Simulation summary

We ran PBE on KLaZr2O6 [#123] and found that its average electron effective mass is 0.61 m_0.
We ran rev-vdW-DF2 on SnHfS4 [P-3m1] and found that its average electron effective mass is 0.45 m_0.
We ran r2SCAN on K2NaAsCl6 [#225] and found that its average electron effective mass is 0.56 m_0.
We ran vdW-DF-cx on Ba2S3 [#109] (+4.5% uniaxial strain along [001]) and found that its average electron effective mass is 0.58 m_0.
When ordered Zr0.5Ti0.5O2 [#65] (+1% biaxial strain in the (001) plane) is calculated with PBEsol (remark: doubtful), the average electron effective mass is 0.89 m_0.
We ran mBJ on ordered In0.5Al1.5O3 [#6] and found that its average electron effective mass is 0.72 m_0.
We ran PBE+D3(BJ) on AlB3N3P [Pmm2] and found that its average electron effective mass is 0.48 m_0.
We ran r2SCAN on Sc5In2N7 [#12] (-0.75% biaxial strain in the (001) plane) and found that its average electron effective mass is 0.42 m_0.
When GaB5N6 [#189] (-1.6% biaxial strain in the (11-20) plane) is calculated with GFN1-xTB (tight binding) (remark: doubtful: it relaxed to a cell whose proportions differ from the given one's by over 8%), the average electron effective mass is 1.22 m_0.
We ran PBEsol on Pb2TiSnO6 [#225] and found that its average electron effective mass is 0.28 m_0.
When Pb2BiTaO6 [#38] is calculated with PBEsol, the average electron effective mass is 0.52 m_0.
When HfGe2SiO8 [Pm] is calculated with PBEsol, the average electron effective mass is 0.40 m_0.
We ran PBE+D3(BJ) on Cd2I3Cl [R-3m] (+0.8% biaxial strain in the (0001) plane) and found that its average electron effective mass is 0.46 m_0.
When GeSc2Se2Te2 [#119] (+1% biaxial strain in the (001) plane) is calculated with mBJ, the average electron effective mass is 0.57 m_0.
We ran revTPSS on Sr3HfZr2O9 [#123] (+2% uniaxial strain along [001], other dimensions held) and found that its average electron effective mass is 0.51 m_0.
We ran PBEsol on ordered ScIn0.5Ga0.5Se3 [#146] and found that its average electron effective mass is 0.43 m_0.